## α-cristobalite SiO2(101) with 2.4 OSiMe3 and 2.4 OH per nm², surface C atom (bonded to 4 H; 0.7 Å above the adsorbate-free surface's top heavy atom) beside reacted atomic H (turned into CH4 (with CH3 from the slab, with no bond to the surface)), coverage 0.61 per nm²
r2SCAN ΔSCF on r2SCAN+rVV10 geometries results
remark: its lab check passed, but had no case like this; one of several forms of this termination; other products may be lower
E_B(C 1s) (adsorbate-free surface E_vac = 0, calibrated to one experimental line): 289.74 eV

## amorphous Al2O3 with 7.2 OH per nm², C atom (bonded to 2 H and 2 C; one of 4 alike) of intact adsorbed HexSH, coverage 0.45 per nm²
HSE06 ΔSCF on r2SCAN+rVV10 geometries results
remark: its lab check passed, but had no case like this; one small patch, and a learned potential made the glass; the surface is metastable, as it has a lower form
E_B(C 1s) (adsorbate-free surface E_vac = 0, calibrated to one experimental line): 290.18 eV

## hydroxylated m-HfO2(-111) slab with 2.3 singly coordinated and 2.3 bridge-bonded OH groups per nm² of surface, C atom (in C4H10Ga; bonded to 3 H and C; 2.0 Å above the adsorbate-free surface's top heavy atom) of the adsorbed product of the step O-H* + GaEt3 → O-GaEt2* + C2H6, coverage 0.76 per nm²
HSE06 ΔSCF on r2SCAN+rVV10 geometries results
remark: its lab check passed, but had no case like this; the product may have lower forms
E_B(C 1s) (adsorbate-free surface E_vac = 0, calibrated to one experimental line): 289.56 eV

## clean (0001) surface of β-Si3N4, C atom (bonded to 3 H and C; one of 4 alike) of intact adsorbed Zr(NEtMe)4, coverage 0.67 per nm²
r2SCAN ΔSCF on r2SCAN+rVV10 geometries results
remark: its lab check passed, but had no case like this; the surface is metastable, as it has a lower form; partly dissociated, with a bond stretched by over 18%
E_B(C 1s) (adsorbate-free surface E_vac = 0, calibrated to one experimental line): 290.46 eV